formula & space group & functional & remark & E$_f$ [eV atom⁻¹] \\
\hline
PtZnIn & F-43m & DFT (LDA) & - & -0.4 \\
Zn$_5$S$_2$Se$_3$ & #119 & DFT (PBEsol) & - & -0.7 \\
VZn$_7$ & #225 & hybrid DFT (HSE06) & doubtful: it includes the strain energy of another functional's geometry & 0.0 \\
Mg$_2$Sn$_2$P$_3$As & #5 & SOGGA & - & -0.2 \\
Ti$_3$MoSi$_2$ & #65 & DFT (LDA) & doubtful: it includes the strain energy of another functional's geometry & -0.6 \\
Ti$_2$AlC & #160 & vdW-DF3-opt2 & doubtful: it includes the strain energy of another functional's geometry & -0.8 \\
VB$_4$ & #71 & AM05 & - & -0.3 \\
BaCuAgVS$_4$ & #5 & PET-OMat-S (machine-learned potential) & - & -0.9 \\
Sc$_3$CoNi$_2$ & #123 & SevenNet-0 (machine-learned potential) & - & -0.5 \\
NaLiZrF6 & P312 & r2SCAN+rVV10 & - & -3.7 \\
KLiTlSb & #160 & SCAN & doubtful: it includes the strain energy of another functional's geometry & -0.4 \\
Cs$_2$SnS$_2$O$_8$ & #166 & DFT (r2SCAN) & - & -1.8 \\
CO$_2$ & #9 & DFT (r2SCAN) & - & -0.9 \\
NaBeAs & P-6m2 & hybrid DFT (HSE06) & - & -0.5 \\
TaVCN & #44 & DFT (PBEsol) & - & -0.7 \\
BaSrCa$_2$S$_4$ & #65 & hybrid DFT (HSE06) & - & -2.2 \\
RhPt3Zn4 & P4/mmm & DFT (r2SCAN) & - & -0.6 \\
Ga$_4$AlN$_4$As & #160 & hybrid DFT (HSE06) & - & -0.4 \\
K$_2$TaBiO$_6$ & #225 & rev-vdW-DF2 & - & -2.1 \\
Zr$_4$Pd$_4$Li$_3$Ag & #44 & r2SCAN+SOC & doubtful: it includes the strain energy of another functional's geometry & -0.4 \\
LuAl & #221 & vdW-DF-C09 & - & -0.4 \\
Cs$_3$RbAu$_2$Bi$_2$ & #6 & DFT (PBEsol) & - & -0.4 \\
Mg$_2$PSb$_3$ & #36 & hybrid DFT (HSE06) & - & -0.1 \\
Cd$_3$HgS$_2$Te$_2$ & #156 & N12 & - & -0.3 \\